When fcc copper is calculated with DFT (PBE), the density of states within about 0.4 eV of the Fermi level is 0.323 states/eV per atom, the Drude plasma energy (mean over directions) is 8.914 eV and the resistivity times mean free path, ρλ (mean over directions) is 6.782 10⁻¹⁶ Ω m². In the lab, it shows a plasma energy of 8.9 eV.
We ran DFT (PBE) on cubic Si₄Ge₃C (P-43m) and found that its density of states within about 0.4 eV of the Fermi level is 0.100 states/eV per atom, its shear modulus (Hill average) is 63.52 GPa, its Young's modulus (Hill average) is 154.9 GPa, its energy of mixing from SiGe and SiC in the F-43m structure is 268.6 meV/atom, its Poisson's ratio (Hill average) is 0.220 and its Vickers hardness (empirical estimate) is 9.591 GPa.
When Vac(Ge)⁰ (site 3 of 5) in trigonal ordered PbGe₂.₅Si₂.₅ (P3m1) (36 atoms per supercell) is calculated with DFT-LDA, the density of states within about 0.4 eV of the Fermi level is 0.197 states/eV per atom.
We ran DFT (PBEsol) on tetragonal platinum germanide Pt₂Ge (I4/mmm) and found that its density of states within about 0.4 eV of the Fermi level is 0.272 states/eV per atom.
When TaHfC2 (P-6m2) is calculated with LAK, the density of states within about 0.4 eV of the Fermi level is 0.262 states/eV per atom.
When trigonal WVS₃Se (P3m1) is calculated with r2SCAN+rVV10, the density of states within about 0.4 eV of the Fermi level is 0.208 states/eV per atom, the spin polarisation near the Fermi level is -38.87 % and the largest spin moment on one atom is 0.838 μB.
When a neutral C vacancy in TiHfCN (R3m) (28-atom cell) is calculated with LAK, the density of states within about 0.4 eV of the Fermi level is 0.298 states/eV per atom.
When a neutral S vacancy (site 3 of 3) in Nb2W2S3Se5 (P3m1) (36-atom cell) is calculated with rev-vdW-DF2 (remark: doubtful), the density of states within about 0.4 eV of the Fermi level is 0.387 states/eV per atom.
We ran AM05 on tetragonal lithium iron phosphide LiFeP (P4/nmm) and found that its density of states within about 0.4 eV of the Fermi level is 0.502 states/eV per atom.
When tetragonal ordered Hf₀.₅Ti₀.₅N (P4/mmm) is calculated with DFT-LDA, the density of states within about 0.4 eV of the Fermi level is 0.396 states/eV per atom, the shear modulus (Hill average) is 190.1 GPa, the Young's modulus (Hill average) is 471.7 GPa, the Poisson's ratio (Hill average) is 0.241, the longitudinal speed of sound in a polycrystal is 7.348 km/s and the transverse speed of sound in a polycrystal is 4.294 km/s.
We ran rev-vdW-DF2 on Vac(Sb)⁰ (site 2 of 2) in trigonal PtGeSb₂Te₅ (P3m1) (36 atoms per supercell) and found that its density of states within about 0.4 eV of the Fermi level is 0.479 states/eV per atom.
We ran vdW-DF-C09 on hexagonal Li₇Mg intermetallic (P-6m2) and found that its density of states within about 0.4 eV of the Fermi level is 0.448 states/eV per atom.
When Nb(Ta) in hexagonal tantalum molybdenum selenide TaMoSe₄ (P-6m2) (1 out of 4) is calculated with PBE+D3(BJ), the density of states within about 0.4 eV of the Fermi level is 0.372 states/eV per atom.
When Bi(Se) (site 2 of 5) in trigonal PtSSe (P3m1) (6.67% Bi-doped) is calculated with DFT (PBEsol), the density of states within about 0.4 eV of the Fermi level is 0.244 states/eV per atom.
We ran DFT (PBE) on trigonal tantalum tungsten molybdenum nitride TaWMo₂N₄ (P3m1) and found that its density of states within about 0.4 eV of the Fermi level is 0.320 states/eV per atom.
We ran r2SCAN meta-GGA on a neutral Ru-on-Cu antisite (13-fold site) in Ta6NbRu5Cu2 (Pm) (28-atom cell) and found that its density of states within about 0.4 eV of the Fermi level is 0.573 states/eV per atom.